{"formula": "(101) surface of α-cristobalite SiO2 with 4.9 Q³ silanols/nm²", "case": "band of the bend of OH bonded to Si (one mode per cell) at the reacting site before the step Hf-O-H* + SiCl4 → Hf-O-SiCl3* + HCl (earlier: HfCl4 binds at O-H and loses Cl as HCl, then H2O replaces the grafted group's Cl with OH, releasing HCl (three times)), 1.6 nm² surface cell", "xc": "r²SCAN+rVV10", "remark": "such values missed their lab check in r2SCAN+rVV10", "harmonic wavenumber [cm-1]": 1087, "harmonic wavenumber with D in place of H [cm-1]": 808}